DFT results

Sb-doped 3C-SiC (F-43m) with 6.25% of the C sites substituted (3.0×10²¹ cm⁻³), periodic charge-neutral doping, pristine r2SCAN lattice constants, SOC not included | HSE06 on r2SCAN geometries (remark: not checked against measurements) | band velocity relative to the undoped band's (corrected for the array's band folding, at the Fermi surface): 1.07 | spectral weight kept by the unfolded band (at the Fermi surface): 71 % | share of the band on Sb (at the Fermi surface): 9.8 % | share of the band on the replaced atom before doping (at the Fermi surface): 1.5 %
Si-doped GaAs (F-43m, 6.9×10²⁰ cm⁻³, 3.12% of As sites substituted), periodic charge-neutral doping, pristine r2SCAN lattice constants, SOC not included | DFT (r2SCAN) (remark: not checked against measurements) | band velocity relative to the undoped band's (corrected for the array's band folding, at the Fermi surface): 1 | spectral weight kept by the unfolded band (at the Fermi surface): 92 % | share of the band on Si (at the Fermi surface): 4.2 % | share of the band on the replaced atom before doping (at the Fermi surface): 2.3 %
GaN (space group P6_3mc) doped with 9.2×10²⁰ cm⁻³ of S replacing 2.08% of the N atoms, periodic charge-neutral doping, pristine r2SCAN lattice constants, SOC not included | LAK on r2SCAN geometries (remark: not checked against measurements) | band velocity relative to the undoped band's (corrected for the array's band folding, at the Fermi surface): 0.99 | spectral weight kept by the unfolded band (at the Fermi surface): 97 % | share of the band on S (at the Fermi surface): 0.7 % | share of the band on the replaced atom before doping (at the Fermi surface): 1.3 %
Si-doped Ge (Fd-3m, 3.12 at.% substitutional Si, 1.4×10²¹ cm⁻³), periodic charge-neutral doping, pristine r2SCAN lattice constants, SOC not included, using the L-valley conduction band edge | TASK on r2SCAN geometries (remark: not checked against measurements) | band velocity relative to the undoped band's (corrected for the array's band folding, conduction band, at the level that one electron per dopant would reach): 0.99 | spectral weight kept by the unfolded band (conduction band, at the level that one electron per dopant would reach): 99 % | share of the band on Si (conduction band, at the level that one electron per dopant would reach): 2.6 % | share of the band on the replaced atom before doping (conduction band, at the level that one electron per dopant would reach): 3.1 %
Si3Ge:Bi (P-4m2, 12.5% of Ge sites, [Bi] = 1.5×10²¹ cm⁻³), ordered-alloy model without spin-orbit coupling, periodic arrangement of neutral dopant atoms, undoped bulk r2SCAN cell dimensions | LAK on r2SCAN geometries (remark: not checked against measurements) | band velocity relative to the undoped band's (corrected for the array's band folding, at the Fermi surface): 1.04 | spectral weight kept by the unfolded band (at the Fermi surface): 87 % | share of the band on Bi (at the Fermi surface): 11 % | share of the band on the replaced atom before doping (at the Fermi surface): 4.4 %
Pb-doped Ge (Fd-3m, 3.12 at.% substitutional Pb, 1.4×10²¹ cm⁻³), periodic charge-neutral doping, pristine r2SCAN lattice constants, SOC not included, using the L-valley conduction band edge | HSE06 on r2SCAN geometries (remark: not checked against measurements) | band velocity relative to the undoped band's (corrected for the array's band folding, conduction band, at the level that one electron per dopant would reach): 1.01 | spectral weight kept by the unfolded band (conduction band, at the level that one electron per dopant would reach): 96 % | share of the band on Pb (conduction band, at the level that one electron per dopant would reach): 3.4 % | share of the band on the replaced atom before doping (conduction band, at the level that one electron per dopant would reach): 3.1 %
Te-doped Ge (Fd-3m, 3.12 at.% substitutional Te, 1.4×10²¹ cm⁻³), periodic charge-neutral doping, pristine r2SCAN lattice constants, SOC not included, using the L-valley conduction band edge | DFT (r2SCAN) (remark: not checked against measurements) | band velocity relative to the undoped band's (corrected for the array's band folding, at the Fermi surface): 1 | spectral weight kept by the unfolded band (at the Fermi surface): 72 % | share of the band on Te (at the Fermi surface): 12 % | share of the band on the replaced atom before doping (at the Fermi surface): 3.1 %
Si3Ge (P-4m2) doped with arsenic to 2.5×10²⁰ cm⁻³ (2.08% of the germanium sites), ordered-alloy model without spin-orbit coupling, periodic arrangement of neutral dopant atoms, undoped bulk r2SCAN cell dimensions | TASK on r2SCAN geometries (remark: not checked against measurements) | band velocity relative to the undoped band's (corrected for the array's band folding, at the Fermi surface): 1 | spectral weight kept by the unfolded band (at the Fermi surface): 93 % | share of the band on As (at the Fermi surface): 3.3 % | share of the band on the replaced atom before doping (at the Fermi surface): 0.9 %